Simulation summary

Task: estimate the optB88-vdW result for a Cu1 La3(110) slab [#123] (film thickness 7.7 Å) (remark: doubtful: it includes the strain energy of another functional's geometry).
Answer: surface energy 0.88 J/m²

Task: estimate the r2SCAN+rVV10 result for the (100) surface of RbLiCl2 [P4/nmm] (4.7 Å film).
Answer: surface energy 0.27 J/m²

Task: estimate the LDA result for an Al3 V2(001) slab [#213] (film thickness 11.6 Å) (remark: doubtful: it includes the strain energy of another functional's geometry).
Answer: surface energy 1.87 J/m²

Task: estimate the PET-OMat-S (machine-learned potential) result for a Hf1 In1 Sc2(110) slab [#123] (film thickness 4.6 Å).
Answer: surface energy 1.06 J/m²

Task: estimate the PBEsol result for an Ir2 Ni1 Sc3(101) slab [#123] (film thickness 6.0 Å).
Answer: surface energy 2.12 J/m²

Task: estimate the OFR2 result for an ordered Mg0.5Zn0.5Te(010) slab [#33] (film thickness 13.3 Å) (remark: doubtful: it includes the strain energy of another functional's geometry).
Answer: surface energy 0.32 J/m²

Q: What does SOGGA give for an Au3 In1 Sc4(11-20) slab [#166] (film thickness 9.6 Å) (remark: doubtful: it includes the strain energy of another functional's geometry)?
A: The surface energy is 1.26 J/m².

Q: What does PBEsol give for the (010) surface of KRuO3 [P21/c] (8.2 Å film)?
A: The surface energy is 0.47 J/m².